C12H12CaN2O8 [No. 14] by r2SCAN+rVV10 → number of 1s electrons per hydrogen atom in filled states 0.6, band center ε_1s − E_VBM of occupied H states -6.27 eV
C7H10I2N2OSe [No. 2] by r2SCAN+rVV10 → number of 2p electrons per nitrogen atom in filled states 3.3, band center ε_2p − E_VBM of occupied N states -6.85 eV, number of 4p electrons per selenium atom in filled states 4.0, band center ε_4p − E_VBM of occupied Se states -2.12 eV, number of 5p electrons per iodine atom in filled states 5.1, band center ε_5p − E_VBM of occupied I states -1.33 eV
Sr2Pd3Sb2As [No. 71] by r²SCAN → number of 4d electrons per palladium atom in filled states 9.5, palladium 4d band centre (filled states only, Fermi level at zero) -3.04 eV, number of 5s electrons per antimony atom in filled states 1.6, antimony 5s band centre (filled states only, Fermi level at zero) -9.80 eV, number of 5p electrons per antimony atom in filled states 3.7, antimony 5p band centre (filled states only, Fermi level at zero) -3.36 eV
CH4N3Rb [No. 62] by r2SCAN+rVV10 → number of 4p electrons per rubidium atom in filled states 6.0, band center ε_4p − E_VBM of occupied Rb states -10.32 eV, number of 2p electrons per carbon atom in filled states 1.8, band center ε_2p − E_VBM of occupied C states -5.84 eV, number of 2p electrons per nitrogen atom in filled states 4.2, band center ε_2p − E_VBM of occupied N states -3.85 eV
CrWMoO6 [No. 163] by r2SCAN+U → number of 3d electrons per chromium atom in filled states 4.1, band center ε_3d − E_VBM of occupied Cr states -2.87 eV, number of 5d electrons per tungsten atom in filled states 3.0, band center ε_5d − E_VBM of occupied W states -5.90 eV, number of 4d electrons per molybdenum atom in filled states 4.0, band center ε_4d − E_VBM of occupied Mo states -2.90 eV
C12H18N2O2 [No. 15] by r2SCAN+rVV10 → number of 2p electrons per nitrogen atom in filled states 3.1, band center ε_2p − E_VBM of occupied N states -4.56 eV
LaPd4Ge [No. 65] by r²SCAN → number of 4s electrons per germanium atom in filled states 1.4, germanium 4s band centre (filled states only, Fermi level at zero) -9.54 eV, number of 4p electrons per germanium atom in filled states 2.9, germanium 4p band centre (filled states only, Fermi level at zero) -3.71 eV
Ni5GaP2 [Immm] by r²SCAN → number of 3p electrons per phosphorus atom in filled states 3.7, phosphorus 3p band centre (filled states only, Fermi level at zero) -5.33 eV
Hf2ZnC [No. 166] by r²SCAN → number of 5d electrons per hafnium atom in filled states 3.1, hafnium 5d band centre (filled states only, Fermi level at zero) -2.69 eV, number of 3d electrons per zinc atom in filled states 9.9, zinc 3d band centre (filled states only, Fermi level at zero) -7.23 eV, number of 2p electrons per carbon atom in filled states 3.3, carbon 2p band centre (filled states only, Fermi level at zero) -3.55 eV
C10H8Au2Br6N2 [C2/c] by r2SCAN+rVV10 → number of 2p electrons per carbon atom in filled states 2.7, band center ε_2p − E_VBM of occupied C states -5.13 eV, number of 4p electrons per bromine atom in filled states 5.3, band center ε_4p − E_VBM of occupied Br states -1.41 eV
Bi2(SeO4)(TeO3)2 [No. 15] by r²SCAN → number of 6s electrons per bismuth atom in filled states 1.8, band center ε_6s − E_VBM of occupied Bi states -7.68 eV, number of 6p electrons per bismuth atom in filled states 1.3, band center ε_6p − E_VBM of occupied Bi states -3.50 eV, number of 5s electrons per tellurium atom in filled states 1.4, band center ε_5s − E_VBM of occupied Te states -7.69 eV
La2Pt4Sb3As [No. 115] by r²SCAN → number of 5d electrons per lanthanum atom in filled states 2.1, lanthanum 5d band centre (filled states only, Fermi level at zero) -2.80 eV, number of 4f electrons per lanthanum atom in filled states 0.2, lanthanum 4f band centre (filled states only, Fermi level at zero) -1.90 eV, number of 5d electrons per platinum atom in filled states 9.0, platinum 5d band centre (filled states only, Fermi level at zero) -3.81 eV
BaIn2Br6 [No. 146] by r2SCAN+rVV10 → number of 5p electrons per barium atom in filled states 6.0, band center ε_5p − E_VBM of occupied Ba states -12.56 eV, number of 5s electrons per indium atom in filled states 1.4, band center ε_5s − E_VBM of occupied In states -3.23 eV, number of 5p electrons per indium atom in filled states 1.2, number of 4p electrons per bromine atom in filled states 5.5
WPt9Zn2 [No. 123] by r²SCAN → number of 5d electrons per tungsten atom in filled states 4.8, tungsten 5d band centre (filled states only, Fermi level at zero) -4.11 eV, number of 5d electrons per platinum atom in filled states 9.0, platinum 5d band centre (filled states only, Fermi level at zero) -3.64 eV, number of 3d electrons per zinc atom in filled states 10, zinc 3d band centre (filled states only, Fermi level at zero) -7.10 eV
Ti2TaNb [No. 216] by r²SCAN → number of 3d electrons per titanium atom in filled states 2.8, titanium 3d band centre (filled states only, Fermi level at zero) -1.25 eV, number of 5d electrons per tantalum atom in filled states 4.1, tantalum 5d band centre (filled states only, Fermi level at zero) -1.52 eV, number of 4d electrons per niobium atom in filled states 4.5, niobium 4d band centre (filled states only, Fermi level at zero) -1.59 eV
BaMgCu2 [No. 166] by r²SCAN → number of 5p electrons per barium atom in filled states 6.0, barium 5p band centre (filled states only, Fermi level at zero) -14.17 eV, number of 3d electrons per copper atom in filled states 9.9, copper 3d band centre (filled states only, Fermi level at zero) -3.00 eV
Pd4Zn8In [No. 25] by r²SCAN → number of 5p electrons per indium atom in filled states 2.5, indium 5p band centre (filled states only, Fermi level at zero) -3.42 eV
ZrPd8Zn2 [No. 12] by r²SCAN → number of 4d electrons per zirconium atom in filled states 2.7, zirconium 4d band centre (filled states only, Fermi level at zero) -3.28 eV, number of 4d electrons per palladium atom in filled states 9.4, palladium 4d band centre (filled states only, Fermi level at zero) -2.90 eV, number of 3d electrons per zinc atom in filled states 10, zinc 3d band centre (filled states only, Fermi level at zero) -7.22 eV
BaScSi [No. 129] by r²SCAN → number of 5p electrons per barium atom in filled states 6.0, barium 5p band centre (filled states only, Fermi level at zero) -14.40 eV, number of 3d electrons per scandium atom in filled states 1.9, scandium 3d band centre (filled states only, Fermi level at zero) -1.74 eV, number of 3p electrons per silicon atom in filled states 3.8, silicon 3p band centre (filled states only, Fermi level at zero) -2.10 eV
Sc5Zr [No. 189] by r²SCAN → number of 3d electrons per scandium atom in filled states 1.8, scandium 3d band centre (filled states only, Fermi level at zero) -0.94 eV, number of 4d electrons per zirconium atom in filled states 3.3, zirconium 4d band centre (filled states only, Fermi level at zero) -0.95 eV
BaGeSb [No. 187] by r2SCAN+rVV10 → number of 5p electrons per barium atom in filled states 6.0, barium 5p band centre (filled states only, Fermi level at zero) -13.97 eV, number of 4s electrons per germanium atom in filled states 1.7, germanium 4s band centre (filled states only, Fermi level at zero) -7.90 eV, number of 4p electrons per germanium atom in filled states 3.1, germanium 4p band centre (filled states only, Fermi level at zero) -2.65 eV
CdReO4Cl [No. 12] by r²SCAN → number of 4d electrons per cadmium atom in filled states 9.9, band center ε_4d − E_VBM of occupied Cd states -6.31 eV, number of 5d electrons per rhenium atom in filled states 3.8, band center ε_5d − E_VBM of occupied Re states -5.09 eV, number of 2p electrons per oxygen atom in filled states 4.8, band center ε_2p − E_VBM of occupied O states -3.00 eV
BaCu5AgP2 [No. 123] by r²SCAN → number of 3p electrons per phosphorus atom in filled states 4.4, phosphorus 3p band centre (filled states only, Fermi level at zero) -3.64 eV
Rh3Zn2Ga [No. 65] by r²SCAN → number of 4p electrons per gallium atom in filled states 2.3, gallium 4p band centre (filled states only, Fermi level at zero) -3.97 eV
CoRuIr2 [No. 139] by r²SCAN → number of 3d electrons per cobalt atom in filled states 7.7, cobalt 3d band centre (filled states only, Fermi level at zero) -2.56 eV, number of 4d electrons per ruthenium atom in filled states 7.2, ruthenium 4d band centre (filled states only, Fermi level at zero) -3.20 eV, number of 5d electrons per iridium atom in filled states 7.9, iridium 5d band centre (filled states only, Fermi level at zero) -3.69 eV
Na6CoF8 [No. 225] by r2SCAN+U → number of 3d electrons per cobalt atom in filled states 7.2, band center ε_3d − E_VBM of occupied Co states -2.11 eV, number of 2p electrons per fluorine atom in filled states 5.8, band center ε_2p − E_VBM of occupied F states -3.37 eV
LaNbRuGe2 [No. 119] by r²SCAN → number of 4d electrons per ruthenium atom in filled states 7.3, ruthenium 4d band centre (filled states only, Fermi level at zero) -2.48 eV, number of 4s electrons per germanium atom in filled states 1.3, germanium 4s band centre (filled states only, Fermi level at zero) -9.31 eV, number of 4p electrons per germanium atom in filled states 2.8, germanium 4p band centre (filled states only, Fermi level at zero) -3.29 eV
Sr4GaBi [C2/c] by r²SCAN → number of 6p electrons per bismuth atom in filled states 4.9, bismuth 6p band centre (filled states only, Fermi level at zero) -2.26 eV
Ba2RhPdIn6 [Immm] by r²SCAN → number of 5s electrons per indium atom in filled states 1.3, indium 5s band centre (filled states only, Fermi level at zero) -5.85 eV, number of 5p electrons per indium atom in filled states 2.1, indium 5p band centre (filled states only, Fermi level at zero) -2.74 eV
Li4ScSbO6 [C2] by r²SCAN → number of 3d electrons per scandium atom in filled states 1.2, band center ε_3d − E_VBM of occupied Sc states -2.25 eV, number of 5s electrons per antimony atom in filled states 0.7, band center ε_5s − E_VBM of occupied Sb states -7.03 eV, number of 5p electrons per antimony atom in filled states 1.1, band center ε_5p − E_VBM of occupied Sb states -3.98 eV
ScNi2Sn [No. 194] by r²SCAN → number of 3d electrons per scandium atom in filled states 2.0, scandium 3d band centre (filled states only, Fermi level at zero) -2.46 eV, number of 3d electrons per nickel atom in filled states 8.9, nickel 3d band centre (filled states only, Fermi level at zero) -1.94 eV, number of 5s electrons per tin atom in filled states 1.4, tin 5s band centre (filled states only, Fermi level at zero) -8.47 eV
C10H10Cl2N2O2 [No. 4] by r2SCAN+rVV10 → number of 2p electrons per carbon atom in filled states 2.7, band center ε_2p − E_VBM of occupied C states -5.52 eV, number of 1s electrons per hydrogen atom in filled states 0.7, band center ε_1s − E_VBM of occupied H states -6.13 eV, number of 2p electrons per oxygen atom in filled states 4.4, band center ε_2p − E_VBM of occupied O states -4.69 eV